Computed values

Q: What does HSE06 give for orthorhombic ordered Sn<sub>1.5</sub>Ge<sub>2.5</sub>C (Imm2)?
A: The D(E) averaged from about 0.2 eV below to about 0.2 eV above E<sub>F</sub> is 0.134 states/eV per atom.

Q: What does r2SCAN give for the orthorhombic GeSi<sub>3</sub>C<sub>3</sub>Sn(010) surface (Amm2) (6.9-Å-thick slab) (remark: doubtful)?
A: The D(E) averaged from about 0.2 eV below to about 0.2 eV above E<sub>F</sub> is 0.400 states/eV per atom.

Q: What does HSE06+D3(BJ) give for an atomically thin sheet of rhombohedral Ti<sub>2</sub>SbTe<sub>2</sub> (R-3m) (3 layers thick)?
A: The D(E) averaged from about 0.2 eV below to about 0.2 eV above E<sub>F</sub> is 0.429 states/eV per atom.

Q: What does HSE06 give for the tetragonal BaGa(100) surface (I4/mmm) (14.6-Å-thick slab)?
A: The D(E) averaged from about 0.2 eV below to about 0.2 eV above E<sub>F</sub> is 0.796 states/eV per atom.

Q: What does r2SCAN give for the rhombohedral Rh<sub>4</sub>Co(10-11) surface (R-3m) (9.2-Å-thick slab)?
A: The D(E) averaged from about 0.2 eV below to about 0.2 eV above E<sub>F</sub> is 1.327 states/eV per atom, the spin polarization near E<sub>F</sub> is -14.50 % and the highest spin magnetic moment among all atomic sites is 2.211 Bohr magnetons.

Task: estimate the LDA result for tetragonal MnCo<sub>4</sub>Ga<sub>5</sub> (P4/mmm).
Answer: D(E) averaged from about 0.2 eV below to about 0.2 eV above E<sub>F</sub> 0.508 states/eV per atom, spin polarization near E<sub>F</sub> -1.83 % and highest spin magnetic moment among all atomic sites 2.326 Bohr magnetons

Q: What does HSEsol give for the tetragonal MgLaY(100) surface (I4mm) (9.4-Å-thick slab)?
A: The D(E) averaged from about 0.2 eV below to about 0.2 eV above E<sub>F</sub> is 0.704 states/eV per atom.

Task: estimate the PBEsol result for the trigonal Au<sub>5</sub>In<sub>2</sub>Sb<sub>2</sub>(11-20) surface (P-3m1) (8.2-Å-thick slab).
Answer: D(E) averaged from about 0.2 eV below to about 0.2 eV above E<sub>F</sub> 0.489 states/eV per atom

Task: estimate the PBEsol result for a slab model of the (100) surface of CaZn<sub>2</sub>GaAl (film thickness ca. 10 Å, Miller indices {100} in the underlying tetragonal lattice, Sn substitution at the outermost Al positions).
Answer: D(E) averaged from about 0.2 eV below to about 0.2 eV above E<sub>F</sub> 0.407 states/eV per atom

Task: estimate the vdW-DF-cx result for the tetragonal SrMg<sub>4</sub>(110) surface (I4/m) (10.2-Å-thick slab).
Answer: D(E) averaged from about 0.2 eV below to about 0.2 eV above E<sub>F</sub> 0.751 states/eV per atom

Task: estimate the r2SCAN+D3(BJ) result for the trigonal Y<sub>3</sub>PSe<sub>2</sub>(10-10) surface (P-3m1) (13.8-Å-thick slab).
Answer: D(E) averaged from about 0.2 eV below to about 0.2 eV above E<sub>F</sub> 0.385 states/eV per atom

Q: What does r2SCAN give for the cubic Sc<sub>2</sub>RuCo(110) surface (Fm-3m) (8.8-Å-thick slab)?
A: The D(E) averaged from about 0.2 eV below to about 0.2 eV above E<sub>F</sub> is 0.940 states/eV per atom.

Task: estimate the r2SCAN result for the rhombohedral CoNi<sub>2</sub>Cu(11-20) surface (R-3m) (6.2-Å-thick slab).
Answer: D(E) averaged from about 0.2 eV below to about 0.2 eV above E<sub>F</sub> 0.820 states/eV per atom, spin polarization near E<sub>F</sub> -66.98 % and highest spin magnetic moment among all atomic sites 2.132 Bohr magnetons

Task: estimate the PBEsol result for the (100) surface of KNa2CrO4 (I-42m) (14.4 Å film).
Answer: D(E) averaged from about 0.2 eV below to about 0.2 eV above E<sub>F</sub> 0.574 states/eV per atom, spin polarization near E<sub>F</sub> 100 % and highest spin magnetic moment among all atomic sites 0.865 Bohr magnetons

Q: What does HSE06 give for a slab model of the (110) surface of HfTiNbSn (ca. 12 Å thick)?
A: The D(E) averaged from about 0.2 eV below to about 0.2 eV above E<sub>F</sub> is 0.657 states/eV per atom.

Q: What does vdW-DF3-opt2 give for RuCu2Al6 (P-3m1) (remark: doubtful)?
A: The D(E) averaged from about 0.2 eV below to about 0.2 eV above E<sub>F</sub> is 0.385 states/eV per atom.

Q: What does LDA give for the tetragonal CaPb(110) surface (P4/mmm) (5.0-Å-thick slab)?
A: The D(E) averaged from about 0.2 eV below to about 0.2 eV above E<sub>F</sub> is 0.564 states/eV per atom.

Task: estimate the HSE12s+SOC result for the rhombohedral La<sub>2</sub>Sc(10-10) surface (R32) (7.1-Å-thick slab).
Answer: D(E) averaged from about 0.2 eV below to about 0.2 eV above E<sub>F</sub> 1.379 states/eV per atom

Task: estimate the HSE06 result for the (110) surface of Y5CuTe4 (I4/m) (13.4 Å film) (remark: doubtful: the average over energy may be far from the value at the Fermi level itself, and can even change the other way).
Answer: D(E) averaged from about 0.2 eV below to about 0.2 eV above E<sub>F</sub> 0.312 states/eV per atom

Task: estimate the r2SCAN+SOC result for the tetragonal LaPtAlSi<sub>2</sub>(100) surface (I4mm) (13.0-Å-thick slab).
Answer: D(E) averaged from about 0.2 eV below to about 0.2 eV above E<sub>F</sub> 0.301 states/eV per atom

Task: estimate the r2SCAN result for the (110) surface of RhSn4 (Ccce) (11.1 Å film).
Answer: D(E) averaged from about 0.2 eV below to about 0.2 eV above E<sub>F</sub> 0.373 states/eV per atom

Q: What does GAM give for the monoclinic Ba<sub>2</sub>Cu<sub>4</sub>Zn<sub>5</sub>(001) surface (C2/m) (6.2-Å-thick slab) (remark: doubtful)?
A: The D(E) averaged from about 0.2 eV below to about 0.2 eV above E<sub>F</sub> is 0.634 states/eV per atom.

Q: What does r2SCAN give for the monoclinic AgIn(100) surface (P2<sub>1</sub>/m) (6.5-Å-thick slab) (remark: doubtful)?
A: The D(E) averaged from about 0.2 eV below to about 0.2 eV above E<sub>F</sub> is 0.514 states/eV per atom.

Task: estimate the PBEsol result for a slab model of the (10-10) surface of Y<sub>6</sub>GaAs<sub>2</sub> (film thickness ~14 Å, plane indexed on the ordered lattice, Lu replacing the outermost Y atoms).
Answer: D(E) averaged from about 0.2 eV below to about 0.2 eV above E<sub>F</sub> 1.256 states/eV per atom

Task: estimate the PBEsol+SOC result for Pr2Fe2O3Se2 (I4/mmm).
Answer: D(E) averaged from about 0.2 eV below to about 0.2 eV above E<sub>F</sub> 2.301 states/eV per atom, highest spin magnetic moment among all atomic sites 3.008 Bohr magnetons and maximum absolute local orbital moment 1.884 Bohr magnetons

Q: What does WC give for a slab model of the (110) surface of MgYAuAg (ca. 7 Å thick)?
A: The D(E) averaged from about 0.2 eV below to about 0.2 eV above E<sub>F</sub> is 0.628 states/eV per atom.

Q: What does PBEsol give for the tetragonal LaCoSb<sub>2</sub>(100) surface (P4/nmm) (8.7-Å-thick slab)?
A: The D(E) averaged from about 0.2 eV below to about 0.2 eV above E<sub>F</sub> is 0.547 states/eV per atom, the spin polarization near E<sub>F</sub> is -2.64 % and the highest spin magnetic moment among all atomic sites is 0.702 Bohr magnetons.

Task: estimate the LDA result for the tetragonal ordered Zr<sub>0.75</sub>Ti<sub>0.25</sub>N(100) surface (I4/mmm) (11.2-Å-thick slab).
Answer: D(E) averaged from about 0.2 eV below to about 0.2 eV above E<sub>F</sub> 0.390 states/eV per atom

Task: estimate the HSE06 result for the (100) surface of Nb6NiCu (I4/mmm) (11.6 Å film).
Answer: D(E) averaged from about 0.2 eV below to about 0.2 eV above E<sub>F</sub> 0.809 states/eV per atom

Q: What does HSE06 give for the orthorhombic MoRh<sub>2</sub>(100) surface (Pnma) (9.4-Å-thick slab)?
A: The D(E) averaged from about 0.2 eV below to about 0.2 eV above E<sub>F</sub> is 0.651 states/eV per atom.

Q: What does r2SCAN+SOC give for the hexagonal Ba<sub>2</sub>LaAg<sub>6</sub>(10-10) surface (P6/mmm) (14.4-Å-thick slab)?
A: The D(E) averaged from about 0.2 eV below to about 0.2 eV above E<sub>F</sub> is 0.631 states/eV per atom.

Q: What does r2SCAN+D3(BJ)-ATM+SOC give for Sr3Au4Cu2 (C2/m)?
A: The D(E) averaged from about 0.2 eV below to about 0.2 eV above E<sub>F</sub> is 0.385 states/eV per atom.